At the PBEsol on HSE06 geometries level, a pair made of sulfur at the oxygen position and zirconium at the hafnium position (S$_\text{O}$–Zr$_\text{Hf}$) in monoclinic hafnium oxide (charge +1, spin 1/2, on the O site with 3 Hf at a mean 2.08 Å, about C1 symmetry) (remark: this charge is never the stable one) shows a net spin on all the Hf atoms of 0.02 electrons, a net spin on all the O atoms of 0.47 electrons, a net spin on all the S atoms of 0.49 electrons and a net spin on all the Zr atoms of 0.03 electrons.